DFT results

We ran r2SCAN on a Ga atom (bonded to 6 O; 2.61 Å from the defect) at interstitial H (charge -1; as H on metal; nearest metals Ga at 1.6 Å, Ga at 2.3 Å, Ga at 2.6 Å, Ga at 3.0 Å and Ga at 3.2 Å) in a-Ga-Zn-O (cation ratio Ga:Zn = 5:1) (remark: such values missed their lab check; a learned potential made the glass; usually not the lowest form at this charge) and found that its ⁷¹Ga C_Q is 16.2 MHz and its EFG asymmetry parameter η is 0.36.